{"compound": "monoclinic Cs3Cd2VS6", "space_group": "C2/c", "method": "r2SCAN", "formation energy [eV per atom]": -1.1}